DFT results

Calculations on a H$_{\mathrm{i}}$-H$_{\mathrm{i}}$ pair in monoclinic hafnium(IV) oxide (charge +1, spin 1/2, about C1 symmetry, nucleus: H with 1 O at 0.98 Å and 1 Hf at 2.37 Å, part of the defect, 2.37 Å from the atom with the most spin) with PBEsol on HSE06 geometries (remark: this charge is never the stable one) yield an isotropic ¹H hyperfine coupling a of 6.57 MHz, an axial ¹H hyperfine coupling b (A∥ = a + 2b) of 1.66 MHz and a net spin on the atom (in its Voronoi cell) of 0.012 electrons.